DFT results

With r2SCAN+U+rVV10, we obtain for Cl4 Cs2 F2 Mn1 [I4/mmm] a magnetic moment of 0.00 μB per atom. Calculations on ordered Mg₀.₁₂₅Zn₀.₈₇₅SnAs₂ [I4̄] with HSEsol yield a magnetic moment of 0.00 μB per atom. With r2SCAN+rVV10, we obtain for S2 Se1 Tl6 [P31m] a magnetic moment of 0.00 μB per atom. Calculations on Y3ScO [Pm-3m] with r2SCAN+rVV10 yield a magnetic moment of 0.00 μB per atom.